crystal; symmetry; system; theory; remark; result
Ag3Al5; No. 10; -; EAM (force field); doubtful: it relaxed to a cell whose proportions differ from the given one's by over 8%; bulk modulus 101 GPa
Al2Ga2PAs2Sb; No. 1; -; SevenNet-0+D3(BJ) (machine-learned potential); -; bulk modulus 69 GPa
ZrRu2Si; No. 225; -; EV93; -; theoretical Eg 0.31 eV
ZrSi2O6; No. 162; -; PBEsol; -; "elastic constant C13 158.7 GPa; elastic constant C33 385.5 GPa; elastic constant C44 154.9 GPa; isotropic Poisson ratio (VRH) 0.265; longitudinal wave speed cL in a polycrystal 9.689 km s⁻¹; S-wave velocity of the polycrystalline material 5.477 km s⁻¹"
La3Cd2Sn2; No. 71; -; MS2; -; electronic density of states near the Fermi level (within about 0.4 eV) 0.861 states/eV per atom
Au3Ge; No. 221; -; rev-vdW-DF2; -; V/N 18.1 A^3/atom
Hg2Zn3Se2Te3; R3m; -; r²SCAN; without LO-TO splitting; highest optical phonon frequency at Γ 225 cm-1
Pd2AgSn2; No. 164; -; AM05; -; V/N 19.2 A^3/atom
Ni5Cu; No. 123; with the lattice vectors of Ni5Ag; LDA; -; "electronic density of states near the Fermi level (within about 0.2 eV) 1.682 states/eV per atom; spin polarisation in the vicinity of the Fermi level -76.31 %; maximum site-projected spin moment 0.638 μB"
MgCdZn3SSe4; No. 8; -; MACE-MPA-0 (machine-learned potential); -; "S-wave velocity of the polycrystalline material 2.149 km s⁻¹; Debye temperature (elastic) 245.6 K"
ZrPt4Sn; No. 216; -; MACE-MPA-0 (machine-learned potential); -; lowest ω_opt(Γ) (< 0 if imaginary) -64.59 cm-1
BaPtGaSn2; I4mm; -; optB86b-vdW; -; V/N 25.1 A^3/atom